When a neutral B interstitial in Ba2PtInO6 (Fm-3m) (30-atom cell) is calculated with r²SCAN, the displacement d_max of the most displaced host atom is 0.572 Å.